Calculated properties

Formula; Symmetry; Method; Result
MnFe2Ti3(PO4)6; P1; r2SCAN+U; "nearest neighbours (P–O) 1.48 Å; nearest neighbours (Ti–O) 1.86 Å; nearest neighbours (Mn–O) 2.03 Å; nearest neighbours (Fe–O) 2.09 Å"
Zr₆CuAu; Pm3̄; r2SCAN meta-GGA; "mean Bader charge (Zr) 0.67 e; mean Bader charge (Cu) -1.64 e; mean Bader charge (Au) -2.35 e"
BeCoSi₂O₆; Ibam; r2SCAN+U; magnetic moment 0.0 μB/atom
Dy2CoGa8; P4/mmm; r2SCAN meta-GGA; "elastic constant (C11) 170 GPa; elastic constant (C12) 44.7 GPa; elastic constant (C13) 47.2 GPa; elastic constant (C33) 167 GPa; elastic constant (C44) 49.4 GPa; elastic constant (C66) 49.0 GPa"
Zn₃InGaO₆; Cm; r2SCAN meta-GGA; "energy above hull 16 meV/atom; cohesive energy 4.22 eV/atom; density 6.11 g/cm³"
Tl₃Pb₂CeTe₆; C2/m; r2SCAN+rVV10; "electrons per atom (filled shells, Tl 6s) 1.8; band centre from the Fermi level (filled shells, Tl 6s) -4.59 eV; electrons per atom (filled shells, Tl 6p) 1.2; electrons per atom (filled shells, Pb 6s) 1.9; band centre from the Fermi level (filled shells, Pb 6s) -7.27 eV; electrons per atom (filled shells, Pb 6p) 1.8"
BaIn₇; P4/mmm; r2SCAN meta-GGA; formation energy -0.3 eV/atom
Li₆H₅F; C2/m; r2SCAN meta-GGA; distance to the next valence band 0.73 eV